1. HfMoAs₂O₂ (space group C2/m, no. 12): r2SCAN average distance from the As site to its first coordination shell 2.524 Å
2. GaAl₂BAs₄ (space group Cm, no. 8): PBE average distance from the As site to its first coordination shell 2.365 Å
3. AlBAs₂ (space group Cm, no. 8): PBEsol average distance from the As site to its first coordination shell 2.173 Å
4. Ge₂As₂STe₄ (space group Cm, no. 8), cell parameters taken from Ge₂Sb₂STe₄: r2SCAN (remark: doubtful: the result may have an error that comes from the set-up or the analysis) average distance from the As site to its first coordination shell 2.972 Å
5. Sn₄SiGeAs₈ (space group Pm, no. 6): r2SCAN average distance from the As site to its first coordination shell 2.557 Å
6. AlB5N3As3 (space group C2): PBE+D3(BJ) average distance from the As site to its first coordination shell 2.000 Å
7. CoAuAs4 (space group C2/m): rev-vdW-DF2 average distance from the As site to its first coordination shell 2.725 Å
8. MgSnGe₂As₄ (space group Cm, no. 8): r2SCAN average distance from the As site to its first coordination shell 2.587 Å
9. B₃Al₂As₅ (space group C2, no. 5): PBE average distance from the As site to its first coordination shell 2.133 Å
10. AlB7N6As2 (space group Pm): PBE+D3(BJ) average distance from the As site to its first coordination shell 2.500 Å
11. As₂SeTe₂ (space group C2/m, no. 12): PBE+D3(BJ) average distance from the As site to its first coordination shell 2.758 Å
12. GaB3N2As2 (space group Cm): PBE+D3(BJ) average distance from the As site to its first coordination shell 2.154 Å
13. In₂AlGaAs₄ (space group Pm, no. 6): PBE average distance from the As site to its first coordination shell 2.570 Å